First-principles data

Au3Cu2In (Cmmm), (010) surface, 6.5 Å film by r2SCAN meta-GGA → mean distance to the closest neighbouring atom 2.654 angstrom, film thickness measured between the outermost atomic centers 5.017 angstrom, shortest interatomic distance 2.583 angstrom
HfTiN (C2/m), (001) surface, 4.8 Å film by r2SCAN meta-GGA → mean distance to the closest neighbouring atom 2.134 angstrom, film thickness measured between the outermost atomic centers 2.634 angstrom, shortest interatomic distance 2.125 angstrom